Computed values

* SiH2(CH3)2 adsorbed on the Ni(111) surface: rev-vdW-DF2 (remark: some starts fell apart, so it may be short-lived) C-Si bond length within the adsorbate 1.88 Å, Si-H bond length within the adsorbate 1.50 Å
* SiH2(CH3)2 adsorbed on Co(0001): rev-vdW-DF2 (remark: some starts fell apart, so it may be short-lived) C-Si bond length within the adsorbate 1.88 Å, Si-H bond length within the adsorbate 1.50 Å